{"formula": "bixbyite yttrium(III) oxide", "case": "fluorine at an interstitial site", "xc": "DFT (r2SCAN)", "Bader charge of the F atom in charge state -1 [e]": -0.84}
{"formula": "LiNbO3-type lithium metatantalate", "case": "fluorine at an interstitial site", "xc": "DFT (r2SCAN)", "Bader charge of the F atom in charge state -1 [e]": -0.79}
{"formula": "F_i defect in an MIM stack, Ru(0001)/a-HfO2/Ru(0001)", "case": "at a depth of 2.7 Å into the electrode from interface 1, 10.5×10¹³ cm⁻²", "xc": "DFT (PBEsol)", "remark": "one site in one model", "Bader charge of the F atom [e]": -0.71}
{"formula": "F on N's site in a stack of amorphous HfO2 between TiN(001) electrodes with 5.2 more O per nm²", "case": "in the electrode's outer plane at interface 1, at a site bonded to 1 Hf + 5 Ti, 8.6×10¹³ per cm²", "xc": "LAK", "remark": "one site in one model; includes another atom's leaving its site", "Bader charge of the F atom [e]": -0.85}
{"formula": "MgO", "sg": "Fm-3m", "case": "interstitial F", "xc": "DFT (r2SCAN)", "Bader charge of the F atom in charge state -1 [e]": -0.94}
{"formula": "rutile titania", "sg": "#136", "case": "fluorine on the oxygen site", "xc": "DFT (r2SCAN)", "Bader charge of the F atom in charge state +1 [e]": -0.78}
{"formula": "wurtzite CdS", "sg": "P63mc", "case": "F on S's site", "xc": "r²SCAN+rVV10", "Bader charge of the F atom in charge state +1 [e]": -0.79, "Bader charge of the F atom in charge state -1 [e]": -0.81}
{"formula": "2H-tungsten(IV) selenide", "sg": "#194", "case": "fluorine at an interstitial site", "xc": "r²SCAN+rVV10", "Bader charge of the F atom in charge state -1 [e]": -0.76}